Simulation summary

Formula, Case, Functional, Average two-dimensional elastic modulus E2D [N/m]
ordered In₀.₅Ga₀.₅Te, isolated sheet, SevenNet-0 (machine-learned potential), 34.68